Calculated properties

* triclinic Cu5RuO4 (copper ruthenium oxide) [P-1, no. 2]: r2SCAN heat of formation -0.60 eV atom⁻¹
* monoclinic Co2Sc2Se5 (cobalt scandium selenide) [Cm, no. 8]: r2SCAN+rVV10 heat of formation -1.20 eV atom⁻¹
* monoclinic PtIr2O6 (platinum iridium oxide) [P21/c, no. 14]: r2SCAN heat of formation -0.83 eV atom⁻¹
* monoclinic Mo4C (molybdenum carbide) [P2/m, no. 10]: r2SCAN heat of formation 0.14 eV atom⁻¹
* orthorhombic Co4Ni4Pd intermetallic [Cmcm, no. 63]: r2SCAN heat of formation 0.02 eV atom⁻¹
* triclinic Nb9VO25 (niobium vanadium oxide) [P-1, no. 2]: r2SCAN+rVV10 heat of formation -2.89 eV atom⁻¹
* tetragonal ordered Cs2SbI0.5BrCl4.5 [P4/mmm, no. 123]: HSEsol heat of formation -1.41 eV atom⁻¹
* trigonal Nb5CuB3 (niobium copper boride) [P3m1, no. 156]: r2SCAN heat of formation -0.32 eV atom⁻¹